Relaxed structures from a DFT study of interstitial Na in B4C (Cm)

They can include metastable forms and reference structures, such as a clean host or a free molecule. Learned potentials proposed many of the starting structures, and made any amorphous part.

A periodic cell (B96C24Na, charge +1), relaxed in r2SCAN with forces of up to 0.45 eV/Å left:
121
Lattice="-4.8622 0 8.8409 -8.7521 -5.594 -0.0004 8.7521 -5.594 0.0004" pbc="T T T"
B 0.873 -9.756 0.519
B -3.507 -6.963 0.52
B 0.875 -7.04 0.518
B 5.236 -6.957 0.514
B -3.513 -4.244 0.512
B 0.883 -4.171 0.513
B 5.247 -4.239 0.52
B 0.886 -1.437 0.512
B -1.991 -9.301 1.338
B -1.991 -7.497 1.336
B -6.358 -6.492 1.326
B 2.383 -6.506 1.337
B -6.37 -4.698 1.335
B 2.394 -4.712 1.326
B -1.991 -3.712 1.294
B -1.992 -1.897 1.293
B -0.567 -10.291 1.427
B -4.945 -7.488 1.424
B 3.8 -7.487 1.413
B -0.566 -6.504 1.429
B -0.562 -4.688 1.417
B -4.951 -3.714 1.414
B 3.807 -3.712 1.427
B -0.561 -0.918 1.418
B 0.946 -9.772 2.265
B -3.431 -6.974 2.266
B 0.948 -7.024 2.265
B 5.329 -6.98 2.261
B -3.42 -4.221 2.259
B 0.972 -4.184 2.254
B 5.322 -4.226 2.266
B 0.973 -1.424 2.253
B -2.452 -2.803 2.692
B -2.557 -8.397 2.783
B -6.926 -5.595 2.783
B 1.827 -5.605 2.783
B -4.415 -2.804 2.848
B -4.346 -8.398 2.902
B -8.719 -5.6 2.897
B 0.033 -5.603 2.897
C 1.238 -2.804 3.038
C 1.046 -8.398 3.086
C -3.304 -5.593 3.091
C 5.448 -5.608 3.09
B -0.093 -2.8 3.442
B -0.298 -8.397 3.552
B -4.65 -5.605 3.568
B 4.102 -5.596 3.567
C -1.403 -2.801 3.977
C -1.623 -8.397 4.082
C -5.987 -5.596 4.083
C 2.765 -5.603 4.083
B -6.762 -8.4 4.412
C -5.047 -8.398 4.402
B 1.886 -8.398 4.421
C -9.437 -5.581 4.388
B -2.432 -5.6 4.413
C -0.685 -5.619 4.389
C -5.218 -2.799 4.382
B -2.433 -0.01 4.411
Na -3.156 -2.812 4.724
B -1.568 -9.756 4.939
B -5.922 -6.96 4.944
B -1.564 -7.041 4.938
B -1.44 -4.197 4.898
B 2.835 -4.242 4.946
B -1.44 -1.412 4.897
B 2.758 -6.949 4.96
B -5.987 -4.25 4.957
B -3.001 -10.283 5.848
B -4.416 -9.299 5.767
B -7.366 -7.49 5.841
B -4.418 -7.499 5.764
B -8.773 -6.487 5.775
B -0.067 -6.511 5.771
B -8.82 -4.693 5.768
B -0.021 -4.716 5.774
B 1.388 -3.712 5.845
B 1.323 -7.494 5.86
B -2.998 -6.517 5.851
B -3.023 -4.739 5.888
B -4.553 -3.781 5.886
B -7.428 -3.709 5.86
B -4.556 -1.833 5.877
B -3.021 -0.878 5.883
B -1.492 -9.77 6.689
B -5.86 -6.977 6.69
B -1.488 -7.028 6.688
B 2.806 -6.964 6.729
B -5.946 -4.239 6.728
B -1.48 -4.176 6.678
B 2.895 -4.224 6.691
B -1.476 -1.433 6.677
B -4.982 -8.396 7.21
B -9.367 -5.599 7.208
B -0.614 -5.601 7.209
B -6.779 -8.398 7.316
B -11.154 -5.597 7.32
B -2.4 -5.611 7.323
B -6.845 -2.805 7.331
B -5.052 -2.803 7.256
C -1.369 -8.399 7.512
C -5.751 -5.619 7.534
C 3 -5.584 7.535
C -1.362 -2.805 7.51
B -2.711 -8.398 7.992
B -7.089 -5.623 8.014
B 1.663 -5.578 8.015
B -2.705 -2.804 8.001
C -4.045 -8.397 8.503
C -8.431 -5.601 8.499
C 0.32 -5.599 8.501
C -4.049 -2.803 8.499
C -7.504 -8.397 8.806
B -0.497 -8.399 8.827
C -11.877 -5.593 8.804
B -4.855 -5.603 8.834
C -3.124 -5.606 8.806
C -7.541 -2.802 8.796
B -0.483 -2.804 8.833
B -4.855 -0.006 8.833

A periodic cell (B96C24Na, charge -1), relaxed in r2SCAN with forces of up to 0.35 eV/Å left:
121
Lattice="-4.8622 0 8.8409 -8.7521 -5.594 -0.0004 8.7521 -5.594 0.0004" pbc="T T T"
B 0.893 -9.743 0.505
B 0.896 -7.036 0.506
B 5.252 -6.961 0.519
B -3.433 -6.941 0.492
B -3.497 -4.223 0.517
B 0.863 -4.161 0.502
B 5.318 -4.247 0.497
B 0.861 -1.432 0.499
B -1.93 -9.287 1.305
B -1.93 -7.492 1.305
B -4.825 -7.448 1.344
B -6.361 -6.484 1.305
B 2.388 -6.485 1.339
B -6.365 -4.699 1.336
B 2.394 -4.694 1.321
B -1.993 -3.695 1.349
B -1.995 -1.899 1.346
B -0.543 -10.267 1.393
B 3.8 -7.478 1.42
B -0.541 -6.511 1.398
B -0.593 -4.713 1.391
B -4.952 -3.707 1.422
B 3.928 -3.731 1.366
B -0.596 -0.875 1.391
B 0.829 -1.411 2.243
B -3.344 -9.823 2.252
B 0.954 -9.769 2.256
B -3.354 -6.959 2.253
B 0.959 -7.009 2.258
B 5.315 -6.973 2.269
B -3.435 -4.215 2.267
B 0.837 -4.179 2.25
Na 2.61 -2.754 2.743
B -2.427 -8.388 2.753
B -6.941 -5.617 2.772
B 1.815 -5.567 2.779
B -2.567 -2.796 2.808
B -8.747 -5.58 2.881
B 0.008 -5.605 2.885
B -4.36 -2.797 2.882
B -4.095 -8.399 2.977
C 0.709 -2.793 3.003
C 1.105 -8.39 3.073
C -3.303 -5.595 3.1
C 5.45 -5.593 3.1
B -0.215 -8.39 3.591
B -4.651 -5.63 3.583
B 4.103 -5.556 3.584
B -0.331 -2.799 3.971
C -1.55 -8.39 4.092
C -5.996 -5.651 4.073
C 2.76 -5.538 4.079
C -1.769 -2.797 4.161
C -9.463 -5.594 4.39
B -2.439 -5.595 4.435
C -0.712 -5.591 4.393
B -6.789 -2.797 4.404
C -5.07 -2.795 4.378
B -2.438 0 4.434
C -4.839 -8.402 4.454
B 1.342 -2.802 4.516
B -1.548 -9.758 4.944
B -6 -7.097 4.889
B -1.547 -7.024 4.946
B 2.815 -6.929 4.935
B -5.936 -4.26 4.93
B 2.758 -4.087 4.882
B -1.608 -4.144 4.979
B -1.604 -1.45 4.979
B -4.365 -9.271 5.798
B -4.368 -7.514 5.797
B 1.375 -7.478 5.838
B -8.82 -6.487 5.799
B -0.051 -6.49 5.764
B -8.804 -4.7 5.762
B -0.069 -4.706 5.794
B -7.378 -3.709 5.838
B -4.432 -3.706 5.754
B -4.431 -1.893 5.753
B -2.986 -10.267 5.882
B -7.419 -7.456 5.918
B -2.988 -6.514 5.886
B -3.015 -4.706 5.877
B 1.332 -3.733 5.915
B -3.013 -0.888 5.877
B -5.835 -6.981 6.644
B 2.916 -4.208 6.646
B -1.471 -9.757 6.693
B -1.47 -7.025 6.693
B 2.89 -6.966 6.68
B -5.863 -4.224 6.677
B -1.497 -4.181 6.712
B -1.497 -1.414 6.714
B -4.986 -8.391 7.219
B -9.365 -5.58 7.221
B -0.613 -5.606 7.222
B -4.995 -2.798 7.193
B -6.786 -8.393 7.308
B -11.149 -5.584 7.336
B -2.395 -5.605 7.337
B -6.788 -2.798 7.317
C -1.353 -8.391 7.502
C -5.707 -5.605 7.487
C 3.047 -5.584 7.485
C -1.348 -2.799 7.536
B -2.766 -8.393 7.788
B -7.052 -5.594 7.941
B 1.701 -5.592 7.937
B -2.697 -2.797 7.991
C -4.026 -8.39 8.503
C -8.38 -5.575 8.482
C 0.373 -5.609 8.483
C -4.045 -2.796 8.479
B -4.852 -11.177 8.809
B -9.168 -8.393 8.807
C -7.446 -8.392 8.792
B -0.516 -8.391 8.834
C -11.873 -5.586 8.808
B -4.853 -5.607 8.812
C -3.123 -5.594 8.81
C -7.514 -2.794 8.813

A periodic cell (B96C24Na, net moment 1 μB), relaxed in r2SCAN with forces of up to 0.53 eV/Å left:
121
Lattice="-4.8622 0 8.8409 -8.7521 -5.594 -0.0004 8.7521 -5.594 0.0004" pbc="T T T"
B 0.888 -9.749 0.51
B 0.89 -7.032 0.511
B 5.251 -6.957 0.52
B -3.425 -6.939 0.486
B -3.498 -4.228 0.519
B 0.861 -4.155 0.512
B 5.328 -4.247 0.487
B 0.862 -1.439 0.511
B -1.928 -9.289 1.306
B -1.928 -7.493 1.305
B -4.814 -7.44 1.34
B -6.354 -6.48 1.307
B 2.386 -6.489 1.339
B -6.366 -4.699 1.336
B 2.399 -4.704 1.313
B 3.939 -3.742 1.35
B -1.997 -1.897 1.348
B -0.543 -10.267 1.399
B 3.799 -7.478 1.42
B -0.543 -6.511 1.401
B -0.593 -4.71 1.4
B -4.952 -3.706 1.422
B -1.997 -3.697 1.351
B -0.594 -0.88 1.402
B -3.344 -9.825 2.246
B -3.349 -6.956 2.247
B 0.955 -9.767 2.261
B 0.957 -7.013 2.261
B 5.31 -6.969 2.268
B -3.44 -4.217 2.267
B 0.835 -4.185 2.269
B 0.833 -1.407 2.266
Na 2.604 -2.782 2.666
B -2.432 -8.389 2.754
B -6.938 -5.611 2.779
B 1.816 -5.574 2.782
B -2.589 -2.795 2.8
B -4.107 -8.394 2.944
B -8.746 -5.576 2.887
B 0.007 -5.611 2.889
B -4.372 -2.796 2.884
C 1.101 -8.39 3.077
C -3.3 -5.596 3.095
C 5.452 -5.591 3.095
C 0.752 -2.795 3.079
B -0.221 -8.39 3.595
B -4.648 -5.611 3.576
B 4.105 -5.575 3.577
B -0.421 -2.8 3.849
C -1.558 -8.389 4.092
C -5.99 -5.631 4.075
C 2.763 -5.555 4.078
C -1.798 -2.797 4.163
C -4.861 -8.391 4.435
C -9.464 -5.592 4.39
B -2.44 -5.599 4.428
C -0.712 -5.594 4.392
B 6.312 -5.59 4.428
B -6.796 -2.798 4.409
C -5.076 -2.796 4.383
B 1.509 -2.8 4.517
B -1.559 -9.754 4.945
B -5.972 -7.053 4.896
B -1.556 -7.028 4.946
B 2.812 -6.938 4.938
B -5.938 -4.251 4.936
B 2.782 -4.135 4.894
B -1.608 -4.156 4.977
B -1.603 -1.437 4.976
B -4.394 -9.283 5.77
B -4.393 -7.501 5.771
B 1.37 -7.478 5.843
B -8.823 -6.488 5.786
B -0.057 -6.49 5.763
B -8.81 -4.697 5.76
B -0.072 -4.701 5.783
B -7.383 -3.708 5.844
B -4.434 -3.703 5.759
B -4.433 -1.895 5.757
B -3 -10.274 5.867
B -7.412 -7.462 5.908
B -2.999 -6.507 5.871
B -3.02 -4.704 5.874
B 1.338 -3.723 5.908
B -3.018 -0.89 5.875
B -1.485 -9.76 6.695
B -5.847 -6.973 6.655
B -1.483 -7.02 6.695
B 2.888 -6.966 6.684
B -5.864 -4.221 6.682
B -1.5 -4.179 6.71
B 2.905 -4.215 6.656
B -1.499 -1.414 6.71
B -4.977 -8.39 7.205
B -9.368 -5.585 7.218
B -0.615 -5.6 7.218
B -4.995 -2.797 7.2
B -6.761 -8.392 7.318
B -11.156 -5.586 7.333
B -2.403 -5.601 7.334
B -6.788 -2.797 7.322
C -1.345 -8.39 7.509
C -5.709 -5.604 7.492
C 3.046 -5.583 7.491
C -1.345 -2.797 7.529
B -2.704 -8.391 7.937
B -7.054 -5.576 7.948
B 1.701 -5.611 7.945
B -2.693 -2.797 7.99
C -4.025 -8.39 8.495
C -8.384 -5.573 8.478
C 0.37 -5.611 8.478
C -4.041 -2.796 8.486
B -4.852 -11.181 8.816
B -9.164 -8.392 8.801
C -7.439 -8.39 8.79
B -0.494 -8.391 8.836
C -11.877 -5.592 8.81
B -4.853 -5.602 8.817
C -3.126 -5.591 8.811
C -7.509 -2.795 8.818

A periodic cell (B96C24Na, charge -3), relaxed in r2SCAN with forces of up to 0.20 eV/Å left:
121
Lattice="-4.8622 0 8.8409 -8.7521 -5.594 -0.0004 8.7521 -5.594 0.0004" pbc="T T T"
B -4.355 -8.369 0.01
C -7.021 -5.615 0.005
B -0.004 -0.01 0.023
B 0.955 -7.058 0.44
B 0.886 -9.77 0.537
B -3.484 -6.942 0.534
B 5.26 -6.926 0.476
B -3.513 -4.211 0.495
B 0.938 -4.158 0.501
B 5.273 -4.224 0.495
B 0.872 -1.457 0.565
B 2.468 -6.488 1.244
B -1.974 -9.289 1.341
B -1.951 -7.487 1.348
B -0.462 -6.529 1.347
B -0.471 -4.697 1.278
B 2.432 -4.676 1.321
B -1.982 -3.654 1.258
B -1.99 -1.87 1.325
B -0.56 -10.282 1.44
B -4.935 -7.488 1.439
B 3.839 -7.462 1.369
B -6.382 -6.532 1.401
B -6.378 -4.719 1.365
B -4.968 -3.677 1.393
B 3.839 -3.695 1.416
B -0.573 -0.909 1.447
B 1.126 -7.12 2.141
B 5.319 -6.947 2.238
B -3.503 -4.182 2.228
B -3.433 -6.96 2.272
B -7.815 -4.184 2.304
B 0.968 -4.221 2.288
B 5.34 -4.206 2.256
B 0.881 -1.49 2.351
B 1.945 -5.637 2.708
B -2.517 -8.39 2.802
B 0.279 -5.823 2.829
B -6.934 -5.622 2.826
B -2.553 -2.749 2.77
B -4.333 -8.384 2.894
B -8.739 -5.601 2.916
B -4.368 -2.769 2.869
C -3.477 -5.567 3.007
C 1.042 -8.413 3.064
C 5.458 -5.584 3.083
Na -1.508 -4.881 3.072
C 0.948 -2.884 3.203
B 4.132 -5.578 3.591
B -0.265 -7.925 3.715
B -4.597 -5.542 3.871
C -1.655 -8.436 4.117
C -0.312 -6.448 4.115
C -6.028 -5.577 4.144
C 2.795 -5.594 4.083
B -0.285 -3.223 4.107
C -1.714 -2.748 4.121
B -6.802 -8.389 4.419
C -5.077 -8.381 4.396
B 1.905 -8.376 4.397
C -9.468 -5.578 4.402
B 6.304 -5.589 4.436
C -5.097 -2.781 4.393
B -2.86 -5.536 4.55
B -1.703 -6.95 4.803
B -1.6 -9.742 4.934
B 2.816 -6.961 4.944
B 2.791 -4.227 4.947
B -1.578 -1.414 4.945
B -5.952 -6.939 4.967
B -5.989 -4.212 4.968
B -1.785 -4.045 5.053
B 0.032 -6.369 5.673
B -0.139 -4.488 5.696
B -4.455 -9.3 5.764
B -4.443 -7.514 5.796
B -8.817 -6.473 5.763
B -8.832 -4.67 5.756
B -4.491 -3.671 5.822
B -4.436 -1.894 5.78
B -3.023 -10.28 5.867
B -7.372 -7.453 5.871
B 1.38 -7.43 5.909
B -3.049 -6.518 5.904
B -7.417 -3.659 5.862
B 1.349 -3.635 5.893
B -3.011 -0.9 5.88
B -3.143 -4.645 5.964
B -1.464 -6.962 6.603
B -1.501 -9.743 6.687
B -10.245 -6.984 6.705
B -5.865 -6.965 6.702
B 2.899 -6.956 6.702
B -5.905 -4.194 6.708
B 2.867 -4.222 6.702
B -1.541 -4.09 6.723
B -0.624 -5.526 7.116
B -5.001 -8.406 7.22
B -9.375 -5.57 7.208
B -5.009 -2.779 7.236
B -6.777 -8.374 7.346
B -11.167 -5.582 7.348
B -2.412 -5.551 7.304
B -6.782 -2.776 7.331
C -1.314 -8.337 7.469
C -5.721 -5.588 7.512
C 3.034 -5.591 7.529
C -1.347 -2.724 7.567
B -2.67 -8.37 7.882
B 1.645 -5.623 7.857
B -7.061 -5.588 7.995
B -2.692 -2.803 7.984
C 0.332 -5.566 8.436
C -3.989 -8.438 8.453
C -8.406 -5.581 8.489
C -4.03 -2.788 8.497
C -7.495 -8.381 8.821
B -0.48 -8.367 8.797
B -4.78 -5.609 8.776
C -3.058 -5.588 8.77
C -7.5 -2.768 8.796

A periodic cell (B96C24Na, charge -2, net moment 1 μB), relaxed in r2SCAN with forces of up to 0.17 eV/Å left:
121
Lattice="-4.8622 0 8.8409 -8.7521 -5.594 -0.0004 8.7521 -5.594 0.0004" pbc="T T T"
B -4.36 -8.365 0.017
C -7.022 -5.611 0.003
B 0.001 -0.012 0.018
B 0.959 -7.06 0.435
B 0.876 -9.769 0.538
B -3.489 -6.935 0.542
B 5.257 -6.928 0.482
B -3.515 -4.216 0.502
B 0.94 -4.161 0.491
B 5.266 -4.217 0.509
B 0.865 -1.459 0.56
B 2.466 -6.49 1.246
B -1.978 -9.286 1.347
B -1.953 -7.486 1.348
B -0.467 -6.535 1.338
B -0.472 -4.702 1.268
B 2.428 -4.676 1.324
B -1.984 -3.655 1.251
B -1.993 -1.871 1.326
B -0.568 -10.283 1.438
B -4.938 -7.482 1.447
B 3.837 -7.464 1.375
B -6.39 -6.53 1.395
B -6.389 -4.715 1.363
B -4.968 -3.682 1.402
B 3.836 -3.691 1.426
B -0.577 -0.91 1.443
B 1.122 -7.121 2.137
B 5.317 -6.944 2.242
B -3.494 -4.179 2.241
B -3.413 -9.797 2.265
B 0.924 -9.775 2.302
B -3.427 -6.959 2.285
B 0.966 -4.22 2.275
B 0.876 -1.49 2.341
B 1.934 -5.639 2.709
B -2.514 -8.386 2.811
B 0.259 -5.816 2.797
B -6.965 -5.622 2.814
B -2.558 -2.739 2.776
B -4.332 -8.384 2.902
B -8.754 -5.602 2.913
B -4.367 -2.767 2.874
C 1.049 -8.412 3.06
C -3.442 -5.564 3.069
C 5.454 -5.582 3.088
Na -1.478 -4.802 3.077
C 0.953 -2.881 3.191
B 4.126 -5.582 3.59
B -0.247 -7.923 3.711
B -4.708 -5.572 3.676
C -1.639 -8.429 4.121
C -0.311 -6.43 4.112
C -6.054 -5.587 4.132
C 2.786 -5.598 4.08
B -0.277 -3.156 4.088
C -1.71 -2.735 4.125
B -2.45 -11.177 4.436
C -5.075 -8.381 4.397
B 1.91 -8.38 4.392
C -9.471 -5.579 4.403
C -5.091 -2.785 4.391
B 1.951 -2.803 4.413
B -2.735 -5.548 4.559
B -1.587 -9.744 4.935
B -1.682 -6.984 4.856
B 2.808 -6.962 4.942
B 2.792 -4.234 4.946
B -5.951 -6.954 4.961
B -5.976 -4.211 4.957
B -1.585 -1.407 4.951
B -1.74 -4.035 5.068
B 0.002 -6.404 5.682
B -0.134 -4.503 5.704
B -4.45 -9.297 5.765
B -4.442 -7.504 5.792
B -8.821 -6.48 5.764
B -8.826 -4.679 5.757
B -4.479 -3.675 5.805
B -4.441 -1.891 5.777
B -3.019 -10.274 5.865
B -7.377 -7.462 5.865
B 1.368 -7.459 5.89
B -3.054 -6.488 5.902
B -7.412 -3.676 5.855
B 1.357 -3.649 5.885
B -3.017 -0.892 5.881
B -3.104 -4.639 5.958
B -1.461 -6.971 6.621
B -1.496 -9.745 6.688
B -10.25 -6.985 6.709
B -5.869 -6.968 6.699
B 2.883 -6.961 6.697
B -5.898 -4.201 6.698
B 2.871 -4.222 6.702
B -1.545 -4.09 6.737
B -0.606 -5.515 7.124
B -5 -8.403 7.216
B -9.372 -5.574 7.212
B -5.012 -2.785 7.227
B -6.78 -8.375 7.344
B -11.168 -5.58 7.348
B -2.388 -5.562 7.316
B -6.789 -2.785 7.322
C -1.324 -8.342 7.477
C -5.721 -5.59 7.502
C 3.029 -5.594 7.528
C -1.353 -2.727 7.573
B -2.674 -8.398 7.907
B 1.671 -5.587 7.949
B -7.06 -5.586 7.993
B -2.7 -2.786 7.993
C 0.333 -5.562 8.449
C -3.998 -8.44 8.455
C -8.404 -5.581 8.494
C -4.04 -2.788 8.494
C -7.499 -8.376 8.825
B -0.483 -8.37 8.803
B -4.781 -5.614 8.768
C -3.053 -5.594 8.771
C -7.507 -2.775 8.793

A periodic cell (B96C24Na, charge -2, net moment 1 μB), relaxed in r2SCAN with forces of up to 0.17 eV/Å left:
121
Lattice="-4.8622 0 8.8409 -8.7521 -5.594 -0.0004 8.7521 -5.594 0.0004" pbc="T T T"
B -4.36 -8.385 0.004
C -7.035 -5.59 0.002
B -4.366 -2.818 0.033
C -2.638 -2.793 0.003
B -0.017 -0.001 0.028
B 0.913 -4.144 0.448
B 0.859 -9.742 0.542
B 0.853 -7.025 0.498
B -3.502 -6.949 0.547
B 5.252 -6.95 0.526
B 5.266 -4.224 0.532
B -3.487 -4.238 0.563
B 0.865 -1.434 0.55
B 2.389 -6.497 1.288
B 2.419 -4.683 1.267
B -0.541 -4.626 1.313
B -1.989 -9.281 1.361
B -4.951 -7.478 1.442
B -1.994 -7.48 1.364
B 3.807 -7.487 1.429
B -6.393 -6.504 1.378
B -0.575 -6.461 1.406
B -6.377 -4.694 1.371
B -1.983 -3.675 1.362
B 3.825 -3.698 1.413
B -1.997 -1.888 1.364
B -0.576 -10.277 1.454
B -4.939 -3.715 1.464
B -0.579 -0.905 1.461
B 0.95 -6.986 2.207
B 1.032 -4.105 2.16
B 0.931 -9.759 2.302
B -3.436 -6.961 2.297
B 5.312 -6.965 2.279
B -3.415 -4.227 2.309
B 5.325 -4.215 2.275
B 0.905 -1.45 2.324
B 1.883 -5.548 2.667
B -0.005 -5.398 2.723
B -2.573 -8.396 2.816
B -6.931 -5.602 2.813
B -2.555 -2.771 2.83
B -4.37 -8.395 2.903
B -8.735 -5.602 2.934
B -4.353 -2.809 2.913
C 1.024 -8.355 3.129
C -3.273 -5.599 3.125
C 5.478 -5.585 3.105
C 0.958 -2.832 3.099
B -0.338 -8.398 3.632
B 4.138 -5.609 3.551
B -4.57 -5.64 3.738
B -0.403 -3.295 3.697
C -1.668 -8.451 4.123
C -5.975 -5.621 4.099
C 2.803 -5.607 4.051
C -0.602 -4.815 4.087
C -1.703 -2.675 4.152
C -5.113 -8.412 4.387
Na 0.824 -6.381 4.353
C -9.457 -5.595 4.429
B -2.242 -5.603 4.371
C -5.076 -2.825 4.409
B 1.865 -2.833 4.404
B -2.445 -11.175 4.455
B -6.808 -2.837 4.461
B -5.976 -6.993 4.941
B 2.81 -4.24 4.939
B -1.574 -9.775 4.981
B 2.873 -7 4.965
B -5.945 -4.274 4.966
B -1.737 -4.024 4.971
B -1.576 -1.391 4.956
B -1.552 -7.103 5.052
B -0.074 -4.749 5.716
B -4.442 -9.304 5.779
B -4.451 -7.508 5.751
B -3.022 -6.557 5.847
B -8.818 -6.508 5.785
B -8.813 -4.712 5.797
B -3.028 -4.743 5.843
B -4.424 -3.736 5.771
B -4.415 -1.918 5.781
B -3.017 -10.285 5.89
B -7.409 -7.514 5.856
B -7.369 -3.751 5.896
B 1.347 -3.749 5.89
B -3.008 -0.902 5.884
B 1.354 -7.587 6.049
B -0.156 -6.72 6.062
B -5.886 -6.998 6.679
B -5.85 -4.253 6.707
B -10.252 -4.196 6.729
B -1.483 -4.189 6.68
B 2.879 -4.242 6.698
B -5.847 -1.401 6.72
B -1.492 -1.427 6.711
B -1.608 -7.087 6.797
B -5.008 -8.408 7.21
B -9.373 -5.607 7.239
B -0.671 -5.634 7.247
B -4.964 -2.818 7.218
B -6.787 -8.405 7.331
B -2.449 -5.626 7.322
B -11.173 -5.607 7.356
B -6.74 -2.849 7.385
C -5.741 -5.631 7.499
C 3.011 -5.616 7.538
C -1.327 -2.81 7.528
C -1.377 -8.482 7.608
B 1.637 -5.586 7.939
B -2.721 -8.34 7.998
B -7.075 -5.599 8.005
B -2.671 -2.796 7.963
C -4.069 -8.391 8.5
C -8.409 -5.59 8.524
C 0.32 -5.575 8.514
C -4.004 -2.767 8.477
C -7.497 -8.388 8.829
B -4.858 -5.589 8.796
C -3.137 -5.592 8.766
